PBEsol+DMFT gives a (100)-oriented surface of strontium manganese nickel arsenide SrMnNiAs2 (I-4m2, no. 119) (4.0 Å thick film) a largest local d moment surviving at long times in the paramagnet of 3.443 Bohr magnetons and a largest unscreened (instantaneous) d-shell local moment of 3.610 Bohr magnetons.
r²SCAN+D3(BJ) gives an atomically thin sheet of ZnS2C2O6F6 (R-3, no. 148) (1L) a calculated lowest direct band-gap energy E_dir of 6.943 eV.